Computed values

crystal; space group; system; functional; remark; result
A-lanthanum sesquioxide; -; P substitutional on La (P_{La}); DFT-HSE06; "r2SCAN misplaces the host's 4f levels; the host's gap may be too narrow"; "charge-state transition level (0/2+) referenced to the VBM 3.79 eV; charge-state transition level (0/2+) under the CBM 1.48 eV"
the reaction Ti(NH)I3* + H* → Ti(NH)I2* + HI* on N/Ti-terminated TiN(100); -; -; optB88-vdW//rev-vdW-DF2; "the same calculation in rev-vdW-DF2 missed its lab check; only an estimate, as no saddle converged; the top lies below the separated reactants or products"; Ea relative to separately adsorbed reactants 1.65 eV
the reaction Al(CH3)3* → Al(CH3)2* + CH3* on Al-terminated θ-CuAl2(001) precovered with 1.6 acac per nm²; -; 1.83 nm² cell, acac: acetylacetonate; rev-vdW-DF2; -; "length of the breaking Al-C bond in the transition state 2.77 Å; magnitude of the imaginary frequency at the transition state in the rigid-slab approximation 10 cm⁻¹; transition-state net Bader charge of the adsorbate -0.34 e; zero-point vibrational energy correction to the forward reaction barrier 0.01 eV"
non-crystalline In2O3; -; "In atom (bonded to 5 O; to 6 O without the defect; 2.17 Å from the defect) at an O vacancy (charge 0; the missing O was bonded to 4 In; nearest metals In at 1.8 Å, In at 2.2 Å, In at 2.9 Å, In at 3.0 Å and In at 3.1 Å)"; HSE06 on r2SCAN geometries; "such values missed their lab check, which had only other elements; a learned potential made the glass; it may ionize in a larger cell; includes a lasting rearrangement of the glass; the sign means little, as η is near 1"; ¹¹⁵In NMR quadrupolar coupling parameter C_Q -271 MHz
clean ruthenium (0001) surface; -; (cyclopentadienyl)tris(dimethylamido)hafnium adsorbed, 1.01 nm² surface unit cell, gas-phase pressure of 10 Pa; transition-state theory on optB88-vdW//r2SCAN+rVV10; "not checked against measurements; crowded by its periodic images"; lg θeq for molecular adsorption at 250 °C, with no reactions considered 0.0
an O vacancy holding one H in amorphous In-Ga-Zn oxide (In:Ga:Zn = 1:3:6); -; 24 sampled sites that can trap electrons, Fermi level at the conduction band minimum; DFT-HSE06; "a learned potential made the glass; not checked against measurements"; percentage of sites whose stable charge state is +1 100 %
gas-phase reaction ZnBr → Zn + Br; -; -; a collision-limit estimate on CCSD(T)//PBE0-D3(BJ); not checked against measurements; "common logarithm of an upper bound on the high-pressure-limit rate constant in s⁻¹ at 200 °C -3.1; common logarithm of an upper bound on the high-pressure-limit rate constant in s⁻¹ at 300 °C -0.2; common logarithm of an upper bound on the high-pressure-limit rate constant in s⁻¹ at 400 °C 1.9"
a-InGaZnO (In:Ga:Zn = 3:2:1); -; "In atom (bonded to 6 O; 3.05 Å from the defect) at interstitial H (charge +1; as a hydroxyl; nearest metals Ga at 2.4 Å, In at 2.6 Å, Zn at 2.6 Å, Ga at 2.8 Å and In at 3.1 Å)"; HSE06 on r2SCAN geometries; "such values missed their lab check, which had only other elements; a learned potential made the glass"; ¹¹⁵In NMR quadrupolar coupling parameter C_Q -157 MHz
IGZO (ZnInGaO4); R3m, No. 160; P substitutional on O (P_{O}), ordered cell, site: O (nearest neighbors 3 Ga, 1 Zn), charge state: -1, defect conc.: 1e20 cm^-3, carrier scattering excluded, directional avg.; r2SCAN + T-matrix and Boltzmann transport; "this method missed its lab check on dopants that give free carriers; the defect's scattering is probably a little low; the real, disordered material conducts heat much less well"; lattice thermal conductivity at 300 K with defect scattering from force-constant changes only 17.3 W m-1 K-1
MgO; Fm-3m; N on O's site, charge +1, 2 unpaired electrons, no free-carrier scattering, 1e20 defects/cm³; HSE06 (partly with r2SCAN force constants) + T-matrix and Boltzmann transport; "the same calculation in r2SCAN missed its lab check on dopants that give free carriers; the defect's scattering is probably a little low; leaves out scattering by the defect's spin or reorientation"; "avg. phonon-defect scattering rate (ΔIFC only, f = 2 THz) 3.0 ns⁻¹; avg. phonon-defect scattering rate (ΔIFC only, f = 3 THz) 16 ns⁻¹; avg. phonon-defect scattering rate (ΔIFC only, f = 4 THz) 48 ns⁻¹; avg. phonon-defect scattering rate (ΔIFC only, f = 6 THz) 110 ns⁻¹; avg. phonon-defect scattering rate (ΔIFC only, f = 8 THz) 140 ns⁻¹; avg. phonon-defect scattering rate (ΔIFC only, f = 12 THz) 130 ns⁻¹"
amorphous In-Ga mixed oxide with a molar In-to-Ga ratio of 1:2; -; "Ga atom (neighbours O at 1.81, 1.82 and 1.91 Å; nearest metal Ga at 3.18 Å; 1.68 Å from the defect) with the most spin in its sphere at an O vacancy (charge +1; the missing O was bonded to 2 In and 1 Ga; nearest metals Ga at 1.7 Å, In at 2.0 Å, In at 2.3 Å, Ga at 3.4 Å and Ga at 3.4 Å)"; HSE06 on r2SCAN geometries; "not checked against measurements; a learned potential made the glass; this method's Ga and In couplings were 30 to 70% too small in two measured radicals; the isotropic part lacks core polarization; this form is never the stable one in HSE06"; "⁶⁹Ga isotropic hyperfine coupling constant 1287 MHz; smallest-magnitude ⁶⁹Ga A-tensor principal value 1227 MHz; intermediate-magnitude principal value of the ⁶⁹Ga hyperfine tensor 1229 MHz; ⁶⁹Ga HFC tensor principal value of greatest magnitude 1404 MHz"
(2×2) phase of fcc-site O on Ir(111) at 1/4 ML coverage; -; "N atom (bonded to H, N and C; donating an H bond to O) of intact adsorbed benzotriazole, adsorbed at an areal density of 0.98/nm²"; RPBE ΔSCF on r2SCAN+rVV10 geometries; its lab check passed, but had no case like this; N 1s core-level binding energy relative to EF (calibrated against one experimental peak) 400.39 eV
non-crystalline SiO2 with 4.1 surface OH groups per square nanometer; -; reaction HCOOH → O2CH* + H* (by O-H scission, opening one of the surface's Si-O bonds), supercell area of 1.45 nm²; r2SCAN+rVV10; "not checked against measurements; one patch of a glass that a learned potential made; the slab has a lower form"; ΔE, separated reactants → adsorbed products, annealed surface -1.07 eV
copper (Cu); Fm-3m, No. 225; step along [1-10] on the (110) surface, unreconstructed, monatomic height; DFT-PBEsol; "the same calculation in r2SCAN+rVV10 missed its lab check; not converged with the slab's thickness or the k-mesh"; line energy of an isolated step (extrapolated from terraces 5.4 to 16.1 Å wide) 1.3 meV/Å
gas-phase dissociation BH(OMe) → BH + OCH3; -; -; r2SCAN-D4//ωB97X-D3(BJ); not checked against measurements; energy required to break the bond at T = 0 K 5.38 eV
Si(111), with one CH3 on each top Si atom; -; recoil ejection of Si(CH3) from the surface, kick along the outward normal to the group Si(CH3) as a whole, which has 3 Si-Si bonds to the surface and whose Si lies 2.30 Å below the highest atom, 1.15 nm² cell at 0 K; HSE06 on r2SCAN geometries; the same calculation in r2SCAN missed its lab check on differences between elements' cohesive energies; single-point removal energy of neutral Si(CH3) with no geometry optimization 6.71 eV